Simulation summary

r2SCAN+rVV10 predicts that the reaction Si-H* + AlMe3 → Si-AlMe2* + CH4 (ligand exchange on a hydrogen-ended surface) on Si(110) with a monolayer of hydrogen (one H bound to each top Si) (simulation cell of area 1.25 nm²) has a length of the new Al-Si bond in the product of 2.47 Å.